DFT results

B3LYP-D4/C-PCM run on the first intermediate in the aqueous cleavage of the Si-N bond of Si(NH2)2-NH in the ring Si(NH2)2NH(SiH2NH) (a cluster model of silicon nitride) by F⁻, 3 further explicit waters, etchant at 1 mol/L, associative path; at this point: adduct finished: Si(central)–N(leaving) bond length = 1.917 Å, new-bond length d(Si–F) = 1.755 Å, angle θ between the newly formed bond and the bond to the leaving group (LG) = 172 degrees
optB88-vdW//rev-vdW-DF2 run on reaction Ti(N(CH3)2)2Cl2(g) + 11/3 Al(C2H5)3(g) → Al3Ti(s) + 2/3 AlCl3(g) + 2 CH3NCH2(g) + 11 C2H4(g) + 13/2 H2(g) (remark: this method missed its lab check, putting depositions too far uphill) finished: reaction energy (electronic) = 12.63 eV, ΔrG at 200 °C, pi = 1 bar for every gas = 1.26 eV, ΔrG at 300 °C, pi = 1 bar for every gas = -0.71 eV, ΔrG at 400 °C, pi = 1 bar for every gas = -2.67 eV
RPBE//r2SCAN+rVV10 run on hydroxylated (0001) surface of α-quartz SiO2 with 9.7 geminal Si-OH groups per nm², etch step (*O)2SiF2 + HBr(g) → (*O)SiBrF2 + *OH (HBr breaking the Si-O back bond), simulation cell of 1.44 nm² (remark: r2SCAN+rVV10 missed its lab check on barriers) finished: Ea (from the adsorbed state) = 1.92 eV, TS energy relative to isolated reactants = 1.79 eV, reverse barrier = 0.59 eV
BEEF-vdW on rescaled rev-vdW-DF2 geometries run on Ni-terminated δ-Ni2Si(100) with W substituted for one first-layer Ni atom, c > a > b cell setting (remark: the same calculation in rev-vdW-DF2 missed its lab check on pure metals; the clean slab may be magnetic; run without spin, though it may be magnetic) finished: substitution energy of W for Ni relative to solid W and ferromagnetic bulk Ni = 2.57 eV
LDA run on Yb-substituted GaN in the rocksalt structure (Yb cation-site fraction 16.7%), zero pressure, one Ga40Yb8N48 SQS (remark: not checked against measurements) finished: a = 4.300 Å
RPBE run on Ni at the Cu/β-Si3N4 coincidence phase boundary, (111) plane of Cu against (0001) plane of β-Si3N4, area per solute 0.50 nm², supercell with 9:1 surface cells, rotation angle 0°, in-plane strains in Si3N4 of -0.3% and -0.3% (remark: the same calculation in r2SCAN missed its lab check; an idealized interface, with no sites tried inside the Si3N4; the conductor would break within itself first; the fracture surfaces are metastable) finished: Rice-Wang change in work of separation per solute atom, solute on the Cu fracture surface (negative if embrittling) = 0.21 eV
ωB97M(2)//PBE0-D3(BJ) run on gas-phase reaction SiCl3(StBu) → SiCl3 + StBu (remark: not checked against measurements) finished: BDE_298 = 368.6 kJ mol⁻¹
r2SCAN+rVV10 run on Si(100)-(2×1):H with one H bonded to each Si of every dimer, band of the symmetric N-C stretch of CH3 bonded to N (mixed with the rock of CH3 bonded to N; 2 modes per cell) at the reacting site after the step Si-H* + HfCp(NMe2)3 → Si-Hf(C5H5)(NMe2)2* + HNMe2, in-plane cell area of 1.2 nm² (remark: the product may have lower forms) finished: min. harmonic freq. in the band = 955 cm-1, highest harmonic frequency in the band = 961 cm-1